Computed values

With HSE06+D3(BJ), we obtain for substitutional bismuth on the tantalum site (BiTa) in HfZrTaSe6 (P3m1) (substituted fraction x = 1/4) an electronic DOS in a window of about ±0.4 eV centered on the Fermi energy of 0.163 states/eV per atom.
With r2SCAN+SOC, we obtain for the neutral cesium vacancy (VCs) in Cs2AgPbCl6 (I4/mmm) (supercell size: 40 atoms) an electronic DOS in a window of about ±0.4 eV centered on the Fermi energy of 0.160 states/eV per atom.